First-principles data

compound  space group  method  remark  result
BeAl2SiN4  I-42m  r²SCAN  signs depend on the cell's orientation  piezo constant e14 -0.21 C m⁻²; piezo constant e36 -0.17 C m⁻²
hexagonal LaSiO3F  P-62c, no. 190  r²SCAN  signs depend on the cell's orientation  piezo constant e11 -0.65 C m⁻²
triclinic ordered Ge0.3125Si0.6875  P1, no. 1  r²SCAN  signs depend on the cell's orientation  piezo constant e21 0.00 C m⁻²; piezo constant e22 0.00 C m⁻²; piezo constant e23 0.00 C m⁻²; piezo constant e24 0.00 C m⁻²; piezo constant e25 0.00 C m⁻²; piezo constant e26 0.00 C m⁻²
monoclinic Na2CdGe2S6  Cc, no. 9  r²SCAN  signs depend on the cell's orientation  piezo constant e31 0.10 C m⁻²; piezo constant e32 -0.04 C m⁻²; piezo constant e33 0.05 C m⁻²; piezo constant e35 0.25 C m⁻²
rhombohedral Cu3TaTeSe3  R3m, no. 160  r²SCAN  signs depend on the cell's orientation  piezo constant e15 -0.06 C m⁻²; piezo constant e22 -0.11 C m⁻²; piezo constant e31 -0.11 C m⁻²; piezo constant e33 0.06 C m⁻²
orthorhombic CuC6N2H4SCl  Ima2, no. 46  r2SCAN+rVV10 and r2SCAN  signs depend on the cell's orientation  piezo constant e15 0.08 C m⁻²; piezo constant e24 0.16 C m⁻²; piezo constant e31 0.05 C m⁻²; piezo constant e32 0.16 C m⁻²; piezo constant e33 0.16 C m⁻²
tetragonal Cu2InBSe4  I-4, no. 82  r²SCAN  signs depend on the cell's orientation  piezo constant e14 -0.17 C m⁻²; piezo constant e15 -0.04 C m⁻²; piezo constant e31 -0.05 C m⁻²; piezo constant e36 -0.03 C m⁻²
triclinic bismuth magnesium titanate  P1, no. 1  r²SCAN  signs depend on the cell's orientation  piezo constant e21 0.82 C m⁻²; piezo constant e22 -1.57 C m⁻²; piezo constant e23 -0.34 C m⁻²; piezo constant e24 1.46 C m⁻²; piezo constant e25 -0.13 C m⁻²; piezo constant e26 -1.28 C m⁻²